Crystal	Symmetry	Method	Enthalpy of formation [eV per atom]
chalcopyrite silver aluminum sulfide	I4̄2d, #122	HSE06	-0.9